{"formula": "zincite (OZn)", "case": "substitutional technetium on the zinc site, charge +2, spin 1/2, about Cs symmetry, nucleus: Zn with 4 O at 1.91 to 2.19 Å, 3.02 Å from the atom with the most spin", "xc": "HSE06", "remark": "the ground state is unsure", "eQV_zz/h (⁶⁷Zn) [MHz]": 40.4, "electric field gradient asymmetry parameter": 0.12, "spin density integrated over the atom's Voronoi cell [electrons]": 0.008, "s-orbital spin population in the atom's PAW sphere [electrons]": 0.004, "p-projected spin magnetization within the atom's PAW sphere [electrons]": 0.001, "d-orbital spin population in the atom's PAW sphere [electrons]": 0.002}